Computed values

Task: estimate the SevenNet-0 (machine-learned potential) result for the (11-20) surface of InGaPSb (P3m1) (4.2 Å film).
Answer: surface energy 0.2 J/m2